{"formula": "V₃WCr(001)", "sg": "C2/m", "case": "11.7 Å thin film", "xc": "PET-OMat-S (machine-learned potential)", "surface energy γ [J/m2]": 2.8}
{"formula": "Sc₂InN₃(010)", "sg": "C2/c", "case": "14.4 Å thin film", "xc": "r2SCAN+rVV10", "remark": "doubtful: it includes the strain energy of another functional's geometry", "surface energy γ [J/m2]": 2.5}
{"formula": "Ca₂Au₂PSb(112̄0)", "sg": "P3m1", "case": "4.4 Å thin film", "xc": "HSE06 hybrid DFT", "remark": "doubtful: it includes the strain energy of another functional's geometry", "surface energy γ [J/m2]": 0.7}
{"formula": "ScPd₂Sn(101̄0)", "sg": "P6₃/mmc", "case": "11.6 Å thin film", "xc": "HSE06 hybrid DFT", "remark": "doubtful: it includes the strain energy of another functional's geometry", "surface energy γ [J/m2]": 1.6}
{"formula": "NiCu₄(101)", "sg": "I4/mmm", "case": "9.9 Å thin film", "xc": "r2SCAN+rVV10", "remark": "doubtful: it includes the strain energy of another functional's geometry", "surface energy γ [J/m2]": 2.3}
{"formula": "AlCu(010)", "sg": "P2₁/m", "case": "6.0 Å thin film", "xc": "HSE06 hybrid DFT", "remark": "doubtful: it includes the strain energy of another functional's geometry", "surface energy γ [J/m2]": 1.3}
{"formula": "Cr₅MnRh₆(010)", "sg": "Cmmm", "case": "5.6 Å thin film", "xc": "SevenNet-l3i5 (machine-learned potential)", "remark": "not the ground state", "surface energy γ [J/m2]": 1.8}
{"formula": "RbK₂P(110)", "sg": "Fm3̄m", "case": "14.0 Å thin film", "xc": "MS1", "remark": "doubtful: it includes the strain energy of another functional's geometry", "surface energy γ [J/m2]": 0.3}
{"formula": "Ir₅Pd(101̄0)", "sg": "P3̄m1", "case": "4.7 Å thin film", "xc": "BLYP", "remark": "doubtful: it includes the strain energy of another functional's geometry", "surface energy γ [J/m2]": 2.1}
{"formula": "FeB-type zirconium monogermanide(001)", "case": "8.1 Å thin film", "xc": "HSE06 hybrid DFT", "remark": "doubtful: it includes the strain energy of another functional's geometry", "surface energy γ [J/m2]": 1.5}
{"formula": "AgAl₃(100)", "sg": "Pmmn", "case": "8.7 Å thin film", "xc": "GGA-PBEsol", "surface energy γ [J/m2]": 1.1}
{"formula": "Ti₃Mo₂Zn(101)", "sg": "P4/mmm", "case": "12.0 Å thin film", "xc": "rMS-RPBEl", "remark": "doubtful: it includes the strain energy of another functional's geometry", "surface energy γ [J/m2]": 2.3}